First-principles data

GeHfO$_{6}$Sn (P312); RPA@r2SCAN; ΔH$_{f}$: -2.37 eV per atom
RhTaZr$_{2}$ (P4/mmm); LAK; volume: 19.9 Å³ per atom
Ti2AlN (R-3m); SevenNet-0 (machine-learned potential); ΔH$_{f}$: -1.24 eV per atom
GeS2 (P3121); r²SCAN (remark: without LO-TO splitting); highest optical phonon frequency at Γ: 408 cm^-1
β-Mo$_{2}$O$_{8}$Zr, -1.5% uniaxial strain along [001]; LC-ωPBE; calculated band gap E$_{g}$: 9.79 eV
La3YO8 (Cm), on the lattice of YLu3O8; HSE; calculated E$_{g}$ (direct): 5.497 eV
IrNiRhTa (Pmmm); HSE; calculated band gap E$_{g}$: 0.00 eV
Ba$_{2}$H$_{2}$S (I4/mmm); HSE (remark: without LO-TO splitting); highest optical phonon frequency at Γ: 899 cm^-1
ordered Ga$_{0.625}$In$_{0.375}$As (P3m1); GGA-PBEsol; ΔH$_{f}$: -0.23 eV per atom
AuO$_{5}$PZr (C2/c); r²SCAN; effective mass of electrons: 0.73 m0
CaRhSn$_{3}$ (I4mm); r²SCAN; electronic DOS in a window of about ±0.2 eV centered on the Fermi energy: 0.381 states/eV per atom; intraband plasma frequency ω$_{p}$ (isotropic average): 3.978 eV; ħω_p,ab: 3.634 eV; Drude plasma energy ħω_p along the c axis: 4.591 eV; (ρλ)_avg over directions: 21.24 10⁻¹⁶ Ω m²; bulk resistivity × MFP, basal plane: 25.34 10⁻¹⁶ Ω m²
NiRhScSi$_{2}$ (I$\bar{4}$m2); r²SCAN; density ρ: 6.005 g/cc; mean nearest-neighbor separation: 2.443 Å; length of lattice vector a: 3.838 Å; c-axis length: 9.865 Å; mean Ni-site bond distance (CN = 4): 2.324 Å